Simulation summary

orthorhombic NiBaO₂ (#62) / r2SCAN+rVV10 / shear modulus: 31 GPa / tensile modulus: 84 GPa